DFT results

Mg replacing Si in zinc-blende SiC (3C polytype, charge +1, spin 3/2, about Td symmetry, nucleus: Mg with 4 C at 2.13 Å, part of the defect, 2.13 Å from the atom with the most spin) was studied in DFT-HSE06, where its e²qQ/h for ²⁵Mg equals 0.00 MHz, its atomic spin population (Voronoi partitioning) equals 0.156 electrons, its local s-channel spin population (PAW-sphere projection) equals -0.014 electrons, its PAW-sphere p spin population of the atom equals 0.060 electrons and its d-projected spin magnetization within the atom's PAW sphere equals 0.021 electrons.